First-principles data

SnGe (P63mc), -0.8% uniaxial strain along [11-20] | GGA-PBE | average strain perpendicular to the loading direction: 0.184 %
ZrWC2 (P-6m2), +1.2% uniaxial strain along [1-100] | GGA-PBEsol | average strain perpendicular to the loading direction: -0.250 %
GaBP2 (R3m), +0.5% uniaxial strain along [0001] | GGA-PBEsol | average strain perpendicular to the loading direction: -0.094 %
Li2SbNbO6 (R-3), uniaxially strained by -1% along [11-20] | GGA-PBEsol | average strain perpendicular to the loading direction: 0.231 %